AlPt₂TiCa in I4̄m2 / MACE-MPA-0 (machine-learned potential) / compression modulus: 98 GPa
Rh₂Pt in I4/mmm / AM05 (remark: doubtful: it includes the strain energy of another functional's geometry) / heat of formation: 0.0 eV/atom
NiCa₂ in I4/mcm / r2SCAN / average volume per atom: 26 Å³/atom
YB in Cmcm / HSE03 / N(E) within ~0.2 eV of EF: 0.536 states/eV per atom / Fermi-surface average of vF: 4.744 10⁵ m/s
TiGe3 in I4/mmm, on the lattice of TiGa3 / PBEsol / calculated band gap: 0.0 eV
MgPtZnIn in F-43m / PBEsol (remark: without LO-TO splitting) / highest optical phonon frequency at Γ: 239 1/cm
TmBi2O4Br in P4/mmm / PBEsol+U (remark: doubtful: the run may have ended in a false, metastable or unconverged electronic or spin state) / N(E) within ~0.2 eV of EF: 0.653 states/eV per atom / degree of spin polarisation around EF: -87.24 % / largest local magnetic moment (spin contribution): 1.815 Bohr magnetons
Pd₂ZrLaGe₂ in P3̄m1 / SevenNet-0 (machine-learned potential) / average volume per atom: 20 Å³/atom